First-principles data

We ran r²SCAN on V6Mo [R-3] and found that its unscreened free-electron (Drude) plasma energy is 5.88 eV, its lowest of the three principal unscreened plasma energies is 5.82 eV, its lowest volume plasmon energy Ep is 10.72 eV, its absorptance averaged over the solar spectrum in the opaque limit is 35 %, its T_lum (film thickness 10 nm) is 17 % and its energy width ΔE of the hyperbolic window is 0.00 eV.

We ran r²SCAN on the Pd-Pt-Sn compound Pd3Pt4Sn [Pmma] and found that its unscreened free-electron (Drude) plasma energy is 4.25 eV, its lowest of the three principal unscreened plasma energies is 3.69 eV, its lowest volume plasmon energy Ep is 22.39 eV, its plasmonic quality factor −ε1/ε2 at 633 nm is 0.57, its absorptance averaged over the solar spectrum in the opaque limit is 31 % and its T_lum (film thickness 10 nm) is 23 %.

We ran r²SCAN on the Hf-Ni-Au compound HfNiAu [Cmcm] and found that its unscreened free-electron (Drude) plasma energy is 4.32 eV, its lowest of the three principal unscreened plasma energies is 3.77 eV, its lowest volume plasmon energy Ep is 12.43 eV, its absorptance averaged over the solar spectrum in the opaque limit is 53 %, its T_lum (film thickness 10 nm) is 26 % and its energy width ΔE of the hyperbolic window is 0.00 eV.

We ran r²SCAN on Hf2TaSn [P4/mmm] and found that its unscreened free-electron (Drude) plasma energy is 3.93 eV, its lowest volume plasmon energy Ep is 18.36 eV, its absorptance averaged over the solar spectrum in the opaque limit is 47 %, its T_lum (film thickness 10 nm) is 26 %, its energy width ΔE of the hyperbolic window is 0.00 eV and its ⟨ε2^inter⟩ (800–2500 nm) is 29.